At the r2SCAN level, interstitial O at the coincidence interface of B20 CoSi(001) with TiN(001) (one solute atom per 0.77 nm², matched at 4:9 surface cells, rotated by 0°, TiN strained by -2.4% and -2.4%) (remark: not checked against measurements; an idealized interface, with no sites tried inside the TiN; may not be fully relaxed; the host has moments that may be an artifact; the interface was relaxed in a higher electronic state) shows an energy to move a solute from an interstitial site in bulk CoSi to the TiN fracture surface (negative if bound) of -4.55 eV.